Zn$_{2}$Pt$_{3}$PdSc$_{4}$ (space group Cm, #8) / DFT-PBEsol / near-Fermi-level density of states (DOS, window half-width ≈ 0.4 eV) 0.638 states/eV per atom / modulus of rigidity (Hill average) 44.65 GPa / VRH Young's modulus 120.5 GPa / highest zone-center phonon frequency of the computed cell 271.1 cm-1 / mixing enthalpy with respect to Immm Sc$_{2}$Pd$_{2}$Zn and Immm Sc$_{2}$Pt$_{2}$Zn -3.94 meV per atom / Poisson's ratio (Voigt–Reuss–Hill average) 0.349